We ran r²SCAN on r²SCAN+rVV10 geometries on a free-standing rutile (P42/mnm) TiO2(110) slab with 4 cation layers (+2% in-plane biaxial strain, unpassivated) (remark: not checked against measurements; these methods wrongly put other TiO2 phases below rutile) and found that its energy relative to the bulk rutile (P42/mnm) phase without strain is 232.0 meV per cation and its energy of the equally strained crystal that it was cut from relative to the bulk rutile (P42/mnm) phase without strain is 39.5 meV per cation.